Simulation summary

compound & symmetry & case & functional & remark & result \\
\hline
Cu2ZnSnS4 & I-42m & C substituting for Zn, 1 in 4 & vdW-DF2 & - & theoretical gap between filled and empty levels 0.000 eV \\
CaMnP2O7 & P-1 & Cl_O (site 7 of 7), 1 in 28 & hybrid DFT (HSE06) & - & theoretical gap between filled and empty levels 2.477 eV; net spin moment of the cell 19 μB; largest spin moment on one atom 4.471 μB \\
ordered In0.375Al0.625P0.125As0.875 & Cm & Si_Al (site 2 of 5), 1 in 15 & DFT (r2SCAN) & - & theoretical gap between filled and empty levels 0.000 eV \\
AgCuHgGeS4 & I-4 & As_S, 1 in 16 & DFT (r2SCAN) & - & theoretical gap between filled and empty levels 0.000 eV \\
HfPtSi & Pnma & Ag substituting for Hf, 1 in 8 & r2SCAN+D3(BJ) & - & theoretical gap between filled and empty levels 0.000 eV \\
Ga2Al4P3As3 & P3m1 & Ge_Ga (site 1 of 2), 1 in 8 & HSE12s & - & theoretical gap between filled and empty levels 0.000 eV \\
InSbTe2 & P4/mmm & Si_Sb, 1 in 8 & hybrid DFT (HSE06) & - & theoretical gap between filled and empty levels 0.000 eV \\
LiLa2FeO6 & R-3 & Pt_Fe, 1 in 4 & hybrid DFT (HSE06) & not the ground state & theoretical gap between filled and empty levels 1.109 eV; net spin moment of the cell 10 μB; largest spin moment on one atom 2.719 μB \\
RbCl2F & Cm & O_F, 1 in 9 & hybrid DFT (HSE06) & - & theoretical gap between filled and empty levels 2.046 eV; net spin moment of the cell 1 μB; largest spin moment on one atom 0.386 μB \\
SnGe7Si4 & Pm & Sn_i[0], 24-atom cell & GFN1-xTB (tight binding) & - & theoretical gap between filled and empty levels 0.000 eV \\
ordered HfSe1.5Te0.5 & P2/m & - & rVV10 & - & theoretical gap between filled and empty levels 0.000 eV \\
BaPd2S4 & P2_1/m & Bi_S (next to 1 S), 1 in 16 & DFT-LDA & - & theoretical gap between filled and empty levels 0.000 eV \\
ordered In0.5Al0.5As0.25Sb0.75 & P1 & As_i[0], 32-atom cell & DFT-LDA & - & theoretical gap between filled and empty levels 0.038 eV \\
RbAuCdS2 & Pcca & Au_Cd[0], 40-atom cell & DD-RSH-CAM & - & theoretical gap between filled and empty levels 2.021 eV; net spin moment of the cell 1 μB; largest spin moment on one atom 0.242 μB \\
orthorhombic CuGeO3 & - & Te_Cu, 1 in 8 & rVV10 & not the ground state & theoretical gap between filled and empty levels 0.000 eV \\
Na3Fe3Se6H2O22 & P1 & close pair & hybrid DFT (HSE06) & - & theoretical gap between filled and empty levels 1.115 eV; net spin moment of the cell 13 μB; largest spin moment on one atom 4.174 μB \\